Simulation summary

compound & symmetry & system & theory & remark & result & experiment \\
\hline
Cs2NaNbOF5 & I4mm, no. 107 & - & DFT-r2SCAN & - & volume 17.4 Å3/atom & - \\
Ga2Al3BAs6 & Cm, no. 8 & biaxially strained by +1.2% in the (010) plane & LAK & - & calculated bandgap energy 1.03 eV & - \\
Hf2Si & I4/mcm & +1.5% uniaxial strain along [100] & WC & - & density of electronic states g(E) within roughly 0.2 eV on either side of the Fermi level 0.416 states/eV per atom & - \\
CuAgB2Se4 & I-4, no. 82 & - & DFT-r2SCAN & - & volume 18.1 Å3/atom & - \\
Mg6Ni2Ag & P-3m1, no. 164 & - & DFT-PBEsol & - & frequency of the lowest Γ-point optical mode (negative values denote imaginary frequencies) 48.94 1/cm & - \\
V6CrRu & Cmmm, no. 65 & - & DFT-r2SCAN & - & density of electronic states g(E) within roughly 0.2 eV on either side of the Fermi level 1.095 states/eV per atom & - \\
MnFeHfGe2 & I-4m2, no. 119 & - & PET-OMat-S (machine-learned potential) & - & volume 15.2 Å3/atom & - \\
Co2PtAl4 & R-3m & R-3m order with 50% unlike pairs & DFT-PBEsol & - & calculated bandgap energy 0.00 eV & - \\
scheelite-type LaAsO4 & - & - & DFT-r2SCAN & - & volume 13.3 Å3/atom & - \\
Al2PAs & P-4m2 & on the lattice of Ga2PAs & GW (G0W0 from PBE) & - & calculated min. direct gap 2.090 eV & - \\
Mg2NbN3 & C2/c, no. 15 & in the Mg2SbN3 lattice & DFT-r2SCAN & - & Hill shear modulus 72.13 GPa; VRH Young's modulus 183.7 GPa; Poisson's ratio from the Hill-averaged bulk and shear moduli 0.273; longitudinal wave velocity of the polycrystalline aggregate 7.589 km s⁻¹; S-wave velocity of the polycrystalline material 4.240 km s⁻¹ & - \\
MnPd2 & Cmcm, no. 63 & in the MnFe2 lattice & DFT-r2SCAN & - & net spin moment 1.23 μB per atom & - \\
Zn2Cd2SeTe3 & Amm2, no. 38 & - & DFT-PBEsol & - & volume 29.5 Å3/atom & - \\
SnIBr2 & C2/m, no. 12 & - & HSE06+D3 & - & mean Sn-site bond distance (CN = 4) 2.606 Å & - \\
zircon-type YVO4 & - & biaxially strained by -2% in the (100) plane & DFT-HSE06 & - & effective mass of electrons 1.06 m_0 & - \\
ScGaAl2O6 & P-3m1, no. 164 & +1.5% [0001] uniaxial strain & DFT-PBEsol & - & calculated min. direct gap 3.352 eV & - \\
Cd5Cu & P4/mmm, no. 123 & - & MACE-MPA-0 (machine-learned potential) & without LO-TO splitting & highest phonon wavenumber at q = 0 (without LO–TO splitting) 139 1/cm & - \\
RbMgCrBr6 & P312, no. 149 & - & DFT-PBEsol & doubtful: two programs disagree under PBEsol & effective mass of electrons 7.03 m_0 & - \\
rutile TiO2 & - & - & G0W0+BSE & - & electron–hole binding energy of the lowest direct excitonic state 0.247 eV; index of refraction at 589 nm (excitons included) 2.641 & exciton binding energy = 4 meV (rutile, 1.6 K, approximate, 1s exciton peak below main edge, wavelength-modulated optical absorption), refractive index = 2.7 (rutile, in air) \\
PtS & P42/m & +0.75% shear strain between [100] and [001] & DFT-HSE06 & - & calculated min. direct gap 1.370 eV; strain energy 0.154 meV per atom; shearing stress (τ) 0.377 GPa & PtS (tetragonal, B17, P42/mmc): band gap = 0.64 eV (polycrystal, thermal gap, p-type) \\
CaGaNO & Pca21, no. 29 & - & DFT-HSE06 & doubtful & R(589 nm) 11.67 %; extinction coefficient k at 589 nm 0.000 & - \\
Mg6CdAl & P4/mmm & - & PET-OMAD-S (machine-learned potential) & - & bulk modulus B 44 GPa & - \\
Hf3S4Te2 & C2/m & - & r2SCAN+D3(BJ) & - & a-axis lattice constant 15.07 Å; b lattice parameter 3.717 Å; cell length c 8.923 Å; crystallographic density D_x 6.431 g cm⁻³; average nearest-neighbour interatomic distance 2.591 Å; angle between the a and c axes of the conventional cell 108.4 degrees & - \\
Al3B3Sb4As2 & P3m1 & - & DFT-HSE06 & - & C33 193.8 GPa; C44 41.33 GPa; Poisson's ratio from the Hill-averaged bulk and shear moduli 0.240; empirically predicted hardness H_V 7.351 GPa; longitudinal wave velocity of the polycrystalline aggregate 5.446 km s⁻¹; S-wave velocity of the polycrystalline material 3.183 km s⁻¹ & - \\